{"formula": "4H-SiC", "case": "S atom occupying a C lattice site complexed with a vanadium atom occupying a Si lattice site, 4H polytype, charge +1, spin 1, on the quasi-cubic site of C and the quasi-cubic site of Si, about C3v symmetry, nucleus: Si with 3 C at 1.84 to 1.85 Å and 1 S at 2.18 Å, 3.73 Å from the atom with the most spin, mean of 3 alike", "xc": "DD-PBE0 on HSE06 geometries", "remark": "the isotropic part lacks core polarization", "²⁹Si isotropic hyperfine coupling constant [MHz]": -6.80, "b(²⁹Si) (A∥ = a + 2b) [MHz]": -0.88}
{"formula": "Si", "case": "substitutional Te complexed with a F interstitial defect, charge 0, spin 1/2, about C3v symmetry, nucleus: Si with 4 Si at 2.35 to 2.36 Å, 5.78 Å from the atom with the most spin, mean of 3 alike", "xc": "HSE06 hybrid DFT", "remark": "the cell is far too small for this state; sensitive to the k-mesh; rough, as it's sensitive to the k-mesh; the isotropic part lacks core polarization", "²⁹Si isotropic hyperfine coupling constant [MHz]": -24.0, "b(²⁹Si) (A∥ = a + 2b) [MHz]": -0.29}